Computed values

We ran HSE03 on GaAl2Sb3 (P3m1, #156) (biaxially strained by +0.8% in the (10-10) plane) and found that its calculated direct band gap is 1.028 eV.
We ran HSE06@PBE on CdAlInTe4 (I-4) (at 3 GPa) and found that its calculated direct band gap is 1.639 eV.
We ran HSE06 hybrid DFT on Pb2HfTiO6 (P4mm) and found that its calculated direct band gap is 3.963 eV.
We ran DFT (PBE) on InAlN2 (P3m1, #156) (biaxially strained by -1% in the (0001) plane) and found that its calculated direct band gap is 0.875 eV. When Al0.5In0.5N (alloy, wurtzite, P63mc) is measured, the optical gap is 2.56 eV (film, sputtered on sapphire, degenerate n-type 10^20-10^21 cm-3, Burstein-Moss shifted).